[r2SCAN, averaged at 300 K] Ca1 Ge2 Mg1 N4 (I-4, No. 82): mean hole mass = 1.49 mₑ
[PBEsol with the coupling to phonons] CaZnB2 (R3m): Sommerfeld coefficient γ = 5.34 mJ/(mol K²)
[r2SCAN+rVV10] ullmannite-type NiSbSe: density = 7.69 g/cm³, energy above competing phases = -28 meV/atom, cohesive energy = 3.80 eV/atom, states at Fermi level = 0.45 per eV per atom
[DFT-r2SCAN] Hf2BN (R3m): volume = 12 Å³ per atom
[DFT-r2SCAN] Cu3 K2 Na1 P2 (R-3m, No. 166): electron mass in the lightest direction = 0.40 mₑ, electron mass in the heaviest direction = 0.63 mₑ, density-of-states mass of the electrons = 1.15 mₑ, electrons' distance to the next band at their edge = 1.74 eV, electrons' least distance to the next band, among the states near their edge = 1.61 eV, hole mass in the lightest direction = 1.10 mₑ
[DFT-r2SCAN] Nb3 Pt1 (Cm, No. 8): density = 11.36 g/cm³, energy above competing phases = 50 meV/atom, cohesive energy = 6.65 eV/atom, states at Fermi level = 0.81 per eV per atom [expt.: Nb3 Pt1 (Pm-3n): density = 11.5 g/cm³]
[DFT-r2SCAN] Nb5B3C (Amm2): formation energy = -0.7 eV per atom
[r2SCAN+rVV10] HfGe2O6 (R3): formation energy = -2.4 eV per atom
[DFT-r2SCAN] NaSH·H2O (Cc, No. 9) (remark: without LO-TO splitting): highest zone-center phonon frequency = 3306 cm⁻¹
[DFT-PBEsol] 1T-silicon ditelluride: phonon-limited resistivity at 300 K along the best direction = 45.75 μΩ cm, ratio of the highest to the lowest resistivity by direction = 5.34, phonon-limited resistivity at 77 K by Ziman's formula = 12.93 μΩ cm, rise of the phonon-limited resistivity with temperature at 300 K = 0.348 % per K, Drude lifetime of the electrons at 300 K = 4.5 fs, plasma energy in PBEsol = 4.15 eV
[DFT-HSE06] cubic K2Sn2O3: computed band gap = 1.8 eV
[DFT-r2SCAN] Al1 Ir2 Mg1 (Fm-3m, No. 225): formation energy = -0.8 eV per atom
[r2SCAN+rVV10] Li6 Rb1 Te1 (P4/mmm, No. 123): formation energy = -0.3 eV per atom
[DFT-r2SCAN] Ge2 Sb1 Te2 (I4/mmm, No. 139): volume = 27 Å³ per atom
[DFT-HSE06] Mg2ScTaO6 (R3): computed band gap = 6.3 eV
[DFT-r2SCAN] ordered K0.2Na0.8I0.8Cl0.2 (I4/m, No. 87): electronic permittivity = 2.99